DFT results

Al<sub>2</sub>GaCuIr<sub>2</sub>Ti<sub>3</sub> (No. 38), (010) face, 18.6 Å film; r2SCAN meta-GGA; average nearest-neighbor distance: 2.552 Å; slab thickness d between the centres of the outermost atoms: 16.89 Å; shortest interatomic distance d<sub>min</sub>: 2.469 Å
SrLaAg2Ge2 (P-3m1), (11-20) surface, 6.8 Å film; PET-OMAD-S (machine-learned potential); E<sub>surf</sub>: 1.05 J/m^2
B<sub>5</sub>N<sub>2</sub>PAs<sub>2</sub> (No. 8), neutral N vacancy (site 1 of 2), 30-atom cell; DD-r2SCANH; calculated E<sub>LUMO</sub> − E<sub>HOMO</sub>: 0.842 eV; total spin magnetic moment of the cell: 1 μ_B; maximum spin magnetic moment on a single atom: 0.282 μ_B
PdScSi (No. 62), (001) face, 14.9 Å film; MS0; vacuum work function: 3.28 eV
Sn<sub>2</sub>Y (No. 70); GGA-PBEsol; a: 5.839 Å; b-axis length: 5.835 Å; lattice parameter c: 19.46 Å; crystal density: 6.537 g/cc; average nearest-neighbor distance: 2.985 Å; mean separation ⟨d⟩ between tin and its 3 closest neighbors: 2.867 Å
In<sub>3</sub>Rh<sub>2</sub>Sc<sub>3</sub> (No. 189), In-site Zn, 1 in 9; PET-MAD-S 1.6 (machine-learned potential); substitutional energy: 0.48 eV
MoSc<sub>7</sub>N<sub>8</sub> (No. 69), close pair; GGA-PBEsol; electronic density of states near the Fermi level (within about 0.4 eV): 0.145 states/eV per atom
Nb6MnAl (Pm-3); r2SCAN+rVV10; electronic density of states near the Fermi level (within about 0.4 eV): 0.694 states/eV per atom
NiAgTe<sub>2</sub> (No. 166), neutral interstitial O atom, 28-atom cell; r2SCAN meta-GGA; electronic density of states near the Fermi level (within about 0.4 eV): 0.511 states/eV per atom
MoTa<sub>2</sub>N<sub>3</sub> (No. 26), (010) face, 8.9 Å film; r2SCAN meta-GGA; calculated band gap: 0.00 eV
K2TlInO4 (P2/m), Ga substituting for Tl, 1 in 6; r2SCAN meta-GGA; substitutional energy: -2.53 eV
ZnRu<sub>2</sub>W (No. 225); vdW-DF3-opt1; electronic density of states near the Fermi level (within about 0.4 eV): 0.235 states/eV per atom
Ta4Nb2C5 (C2/m); GGA-PBEsol; electronic density of states near the Fermi level (within about 0.4 eV): 0.339 states/eV per atom; Voigt–Reuss–Hill shear modulus: 184.4 GPa; E<sub>Hill</sub>: 453.3 GPa; ν (Hill average): 0.229; longitudinal sound speed in the polycrystalline material: 6.515 km/s; transverse elastic wave velocity in the polycrystal: 3.862 km/s
InZnAg<sub>2</sub> (No. 139), Ag-site Au, 1 in 16; HSE03; electronic density of states near the Fermi level (within about 0.4 eV): 0.258 states/eV per atom
Rh3Sn4 (R-3m), (10-11) surface, 7.0 Å film; vdW-DF-C09; electronic density of states near the Fermi level (within about 0.2 eV): 0.594 states/eV per atom
Ni2CuAl3 (P21/m), neutral Cu-on-Ni antisite (site 2 of 2), 24-atom cell; r2SCAN meta-GGA; mean outward displacement of first-shell atoms from the defect site: 0.031 Å; largest host-atom relaxation distance: 0.034 Å